DFT results

HSE06 run on wolframite-type ScTaO₄, +0.75% biaxial strain parallel to (010) finished: calculated smallest direct gap = 5.748 eV, energy relative to the unstrained cell = 1.389 meV/atom, mean in-plane stress, positive in tension = 2.551 GPa
HSE06 run on AgGa2AsTe2 (space group I-4m2) finished: calculated smallest direct gap = 0.650 eV, hole mass (harmonic mean over directions) = 0.155 m_e
LDA run on CsNaPtH2 (space group R3m) finished: calculated smallest direct gap = 2.005 eV
HSE06 run on In₅AlP₆ (space group Pmm2) finished: calculated smallest direct gap = 1.701 eV
HSE06 run on SnSb₂S₂Te₂ (space group R3m), +0.8% uniaxial strain parallel to [1-100] finished: calculated smallest direct gap = 0.190 eV
r2SCAN run on SrAl₄O₇ (space group C2/c), uniaxially strained by +2% along [010], zero transverse strain finished: calculated smallest direct gap = 4.281 eV; vs measured: SrAl4O7 (C2/c): optical gap 5.11 eV (powder, doped with 15% Dy3+, combustion synthesis, UV absorption)
B3LYP run on Al₂CO (space group I-42d) finished: calculated smallest direct gap = 3.914 eV
GW (G₀W₀@HSE06) run on CdSiP2 (space group I-42d) finished: calculated smallest direct gap = 2.050 eV; vs measured: smallest direct gap 2.75 eV (chalcopyrite, 300 K, A, B, C transitions unresolved, electroreflectance)